TiMo$_2$SnS$_8$ in P2/m, under an applied pressure of 4 GPa
functional: rev-vdW-DF2
mean atomic volume: 17.8 Å³ per atom

MnRh$_2$WO$_8$ in P2/m
functional: PBEsol+DMFT
long-time d-shell moment in the paramagnet (maximum over sites): 3.004 μ_B
maximum equal-time d-shell moment: 3.173 μ_B

MgZnSi in P63/mmc
functional: DFT (PBEsol)
mean atomic volume: 17.5 Å³ per atom

magnesium metasilicate post-perovskite, under biaxial strain of -1% in the (001) plane
functional: hybrid DFT (HSE06)
cell length a: 2.652 Å
b: 8.990 Å
c-axis length: 6.668 Å
density: 4.194 g/cm3
mean NN distance: 1.833 Å
d$_{min}$(Si–first shell): 1.787 Å
measured: unstrained MgSiO3 (enstatite, Pbca): density 3.194 g/cm³ (X-ray density)

LiAgCu$_4$Ga$_2$S$_8$ in Amm2, under an applied pressure of 15 GPa
functional: optPBE-vdW
density of electronic states g(E) within roughly 0.4 eV on either side of the Fermi level: 0.533 states/eV per atom

2H-tungsten telluride, under an applied pressure of 2 GPa
functional: DFT (LDA)
threshold energy for strong absorption (10 per micrometer): 1.379 eV
reflectance R at λ = 589 nm: 47.66 %
589 nm refractive index: 4.896
589 nm extinction coefficient: 1.630
193 nm refractive index: 1.623
193 nm extinction coefficient: 2.148

MoAl$_5$ in P6$_3$22
functional: HSE12s
density of electronic states g(E) within roughly 0.4 eV on either side of the Fermi level: 0.154 states/eV per atom
ΔE (vs. P321 phase): -3.39 meV/atom

W$_3$CrO$_{12}$ in Cm, under biaxial strain of +1% in the (001) plane
functional: DFT (PBEsol)
mean atomic volume: 13.7 Å³ per atom

PdAl$_2$ in Fm$\bar{3}$m
functional: DFT (r2SCAN)
mean atomic volume: 17.1 Å³ per atom

WCo$_7$ in Fm$\bar{3}$m
functional: HSE12s
theoretical bandgap energy: 0.00 eV

TiVN$_2$ in C2/m, +0.75% uniaxial strain parallel to [001]
functional: DFT (PBEsol)
density of electronic states g(E) within roughly 0.2 eV on either side of the Fermi level: 0.383 states/eV per atom
energy difference ΔE with respect to the unstrained lattice: 0.597 meV/atom
uniaxial stress (+ tensile, − compressive): 3.082 GPa

Gd3AlP3 in Cmce
functional: PBE+U
formation energy per atom: -1.07 eV per atom

NbCoCu$_4$ in F$\bar{4}$3m, under biaxial strain of -3% in the (001) plane
functional: DFT (PBEsol)
mean atomic volume: 11.7 Å³ per atom

La2GaTe in Cmcm
functional: PET-MAD-S 1.6 (machine-learned potential)
mean atomic volume: 31.3 Å³ per atom

Zr2TiSn2Se10 in P3m1
functional: v2-sregTM
theoretical bandgap energy: 0.29 eV

FeV$_2$S$_4$ in C2/m
functional: rev-vdW-DF2+SOC
theoretical bandgap energy: 0.00 eV